Calculations on P diffusion along the coincidence interface of Cu(111) with N-terminated TiN(111) (matched at 4:3 surface cells, rotated by 30°, TiN strained by -2.4% and -2.4%) with GGA-PBEsol (remark: the same calculation in r2SCAN missed its lab check; an idealized interface) yield a migration energy of the P–vacancy pair on Cu sites along [-101] of 1.79 eV, a migration energy of the P–vacancy pair on Cu sites along [1-21] of 1.79 eV, a phosphorus interstitial or interstitialcy migration barrier in the [-101] direction of 0.72 eV and a phosphorus interstitial or interstitialcy migration barrier in the [1-21] direction of 0.72 eV.